DFT results

Within LDA, As5P3 (space group P1) (remark: doubtful: it relaxed to a cell whose proportions differ from the given one's by over 8%) is found to have a bulk modulus B of 40 GPa. Within vdW-DF2, the NbVMn₂ (110) surface (space group P4/mmm) (thickness t = 8.3 Å) (remark: doubtful) is found to have a work function Φ of 4.77 eV. A neutral Te vacancy (site 3 of 3) in Cd3SeTe2 (space group P2) (24-atom cell, from the pure elements) was studied in PET-OMat-S+D3(BJ) (machine-learned potential), where its E_form equals 2.29 eV. the K₂AgVCl₆ (101̄0) surface (space group P3̄m1) (thickness t = 11.9 Å) was studied in PBEsol, where its γ_surf equals 0.09 J/m^2. Within PBEsol, Al substituting for Hg (site 4 of 4) in Hg3Se2Te (space group Pmm2) (1 in 12) (remark: doubtful) is found to have a substitution energy of -0.87 eV. Within r2SCAN+SOC, vanadium at the lanthanum position in rhombohedral lanthanum gallate (space group R3̄c) (substitution level 1/6) is found to have a total spin moment ms of the cell of 1.993 μB, a largest atomic spin magnetic moment of 1.851 μB and a largest single-atom μ_orb (magnitude) of 0.028 μB. Within PBEsol, a neutral Ru vacancy (next to 2 Co, 4 Mo, 4 Rh and 2 Ru) in MoRuRhCo (space group Pm) (32-atom cell, from the pure elements) (remark: doubtful: the cells may be in different spin or electronic states, so their differences needn't come from the stated change) is found to have an E_form of 2.59 eV. Within HSE06, MgScGa (space group F4̄3m) is found to have a computed Eg^dir of 0.584 eV. Within Stillinger-Weber (force field), Cd₂HgS₂Se (space group Cmc2₁) is found to have a cell volume per atom of 25.9 Å³/atom. Neutral antisite arsenic on the phosphorus sublattice (site 2 of 2) in In₆P₂AsSb₃ (space group Pmm2) (supercell size: 24 atoms) was studied in PBE0, where its computed largest spacing between adjacent energy levels near the Fermi level equals 0.777 eV and its computed gap between the highest occupied and lowest unoccupied levels equals 0.777 eV. K₂CuCoH₆ (space group P3̄m1) was studied in PBEsol, where its C33 equals 172.9 GPa, its C44 equals 6.86 GPa, its Poisson's ratio (Hill) equals 0.263, its isotropic aggregate VP equals 4.346 km/s, its polycrystalline transverse sound velocity equals 2.465 km/s and its Debye temperature from elastic constants equals 352.6 K. Within PET-OMat-S (machine-learned potential), the (110) surface of CsBeCl3 (space group C2/m) (14.0 Å film) is found to have a γ_surf of 0.09 J/m^2. Palladium at the cobalt position in Be₄CoAl (space group F4̄3m) (substitution level 1/8) was studied in SevenNet-0 (machine-learned potential), where its substitution energy equals -0.04 eV. Cd₃Zn₃S₂Se₄ (space group Pm) was studied in HSE06, where its computed largest spacing between adjacent energy levels near the Fermi level equals 1.771 eV and its computed gap between the highest occupied and lowest unoccupied levels equals 1.771 eV. Within HSEsol, a neutral tin vacancy in Sc₃SnO (space group Pm3̄m) (supercell size: 35 atoms) is found to have a D(E) averaged from about 0.4 eV below to about 0.4 eV above EF of 0.666 states/eV per atom. Arsenic at the phosphorus position (site 3 of 3) in La₂Ni₄GeP₃ (space group Cmm2) (substitution level 1/9) was studied in HSE06, where its substitution energy equals 0.23 eV.